Computed values

| Formula | Symmetry | System | Method | Remark | Result |
|---|---|---|---|---|---|
| 4H-SiC | P6_3mc | boron-phosphorus pair (B_C–P_C), 4H, q = 0, sites: C (4 Si at 1.89 Å) and C (4 Si at 1.88–1.90 Å) | r²SCAN | - | Bader charge of Si (one atom 1.3 Å from the defect's centre) 2.49 e; Bader charge of Si (mean over 2 atoms 2.5 Å from the defect's centre) 2.56 e; Bader charge of Si (mean over 2 atoms 2.6 Å from the defect's centre) 2.68 e; Bader charge of Si (one atom 3.3 Å from the defect's centre) 2.57 e; Bader charge of C (one atom 3.5 Å from the defect's centre) -2.74 e; Bader charge of Si (one atom 3.5 Å from the defect's centre) 2.66 e |
| Pt2Al3 | P-3m1 | freestanding 0.21-nm-thick (01-12)-oriented thin film, 3-layer slab | r²SCAN | not checked against measurements | excess energy over the bulk crystal (0 K) 1.442 eV/atom; excess energy per nominal surface area (0 K) 1.53 J/m² |
| *MoBr2 → *MoBr + *Br on Mo5Si3(110) (Si-terminated) | - | - | harmonic transition-state theory on r²SCAN+rVV10//rev-vdW-DF2 | the same calculation in rev-vdW-DF2 missed its lab check on barriers | log10 of the forward rate constant in s⁻¹ (200 °C) -2.7; log10 of the forward rate constant in s⁻¹ (300 °C) 0.0; log10 of the forward rate constant in s⁻¹ (400 °C) 1.9; log10 of the backward rate constant in s⁻¹ (300 °C, per site at unit coverages) 4.4 |
| a-InGaZnO (In:Ga:Zn = 10:1:1) | - | O atom (neighbours Ga at 1.87 Å (which has 4 O), Ga at 1.88 Å (4 O), In at 2.07 Å (4 O)), non-defective cell, melt-quench realization 6, spectrum broadened by 1 eV, photon energies calibrated using the experimental ZnO peak | r²SCAN with a full core hole | such values missed their lab check; a learned potential made the glass | onset of the O K-edge absorption (where the cross-section reaches 0.25 Mb) 532.33 eV; centroid of the O K-edge absorption (over 528 to 548 eV) 538.52 eV; peak energy of the O K-edge absorption (1st of 3 peaks) 535.8 eV; peak energy of the O K-edge absorption (2nd of 3 peaks) 538.5 eV; peak energy of the O K-edge absorption (3rd of 3 peaks) 546.9 eV |
| V_O–N complex near the Al2O3/Al0.25Ga0.75N(0001) interface | - | 1.1 Å into amorphous Al2O3 from interface 2 (N face, (000-1), of Al0.25Ga0.75N) | r²SCAN | one site in one model; the same calculation in HSE06 missed its lab check | transition level above valence band of Al0.25Ga0.75N (+1/0) 0.17 eV; transition level above valence band of Al0.25Ga0.75N (0/-1) 1.64 eV |
| TaBr5* → TaBr4* + Br* step on Al-terminated Al3Ta(110) at a CH3CH(CH2)CH3 precoverage of 3.6 nm⁻² | - | periodic surface cell of 1.4 square nanometres | harmonic transition-state theory on r²SCAN+rVV10//rev-vdW-DF2 | the same calculation in rev-vdW-DF2 missed its lab check on clean surfaces' barriers; the layer rearranges into a higher form than its reference, and a lower one may exist; may be too fast, as any rise to the separated fragments isn't counted | log10 of the forward rate constant in s⁻¹ (200 °C) 7.8; log10 of the forward rate constant in s⁻¹ (300 °C) 8.7; log10 of the forward rate constant in s⁻¹ (400 °C) 9.3 |
| one In atom on a substrate-free 1H-WSe2 single layer with an isolated Se vacancy in the upper atomic plane of Se | - | - | RPBE on r²SCAN+rVV10 geometries | the same calculation in r2SCAN+rVV10 missed its lab check | energy relative to an adatom on the pristine sheet (at its deepest site) -1.05 eV |
| zircon (ZrSiO4) | - | scandium atom occupying a silicon lattice site | r²SCAN | this charge state isn't settled | Bader charge of the Sc atom (defect charge +3) 2.02 e; Bader charge of the Sc atom (defect charge +2) 2.04 e; Bader charge of the Sc atom (defect charge -1) 2.00 e |
| gas-phase abstraction Ru(cod)(CO)3 + OH → Ru(cyclo[CH2CH2CHCHCH2CHCHCH])(CO)3 + H2O | - | cod: 1,5-cyclooctadiene | PBE0-D3(BJ)//ωB97X-D3(BJ) | the same calculation in ωB97M-V missed its lab check on transition metals' reaction enthalpies | reaction enthalpy at 298 K -135.1 kJ/mol |
| SiO2 on Si(001) | - | O atom (bonded to 2 Si at 1.63 to 1.65 Å with an angle of 135°; 3.3 Å from the defect's centre; 0.2 Å into the amorphous SiO2 from the interface) at a Si dangling bond (backed by three Si, a centre of the Pb family) (charge 0; spin moment 1 μB; 1.0 Å into the Si from the interface) in a stack | r²SCAN ΔSCF on HSE06 geometries | atoms' shifts narrowly missed their lab check; one small model of the interface; the mean of any spin-split line | core-level O 1s binding-energy shift (relative to the same atom without the defect) -0.10 eV |
| tungsten on the hafnium site near the a-HfO2/1L-WS2 interface | - | 2.3 Å from interface 1 in a-HfO2, coordinated by 6 O | TASK | one site in one model; not converged with the cell's size; the same calculation in HSE06 missed its lab check | effective correlation energy U (charge +1) -0.21 eV |
| α-cristobalite SiO2(101) with 4.9 single silanols per nm² | - | band of the Si-O stretch of O bonded to Hf and Si (one mode per cell) at the reacting site before the step O-Hf(C5H5)(NMe2)(OH)* + H2O → O-Hf(C5H5)(OH)2* + HNMe2 (earlier: HfCp(NMe2)3 binds at O-H and loses NMe2 as HNMe2, then H2O replaces the grafted group's NMe2 with OH, releasing HNMe2), 1.6 nm² cell | rev-vdW-DF2 | not checked against measurements | infrared intensity (per cell, field normal to the surface) 210 km/mol |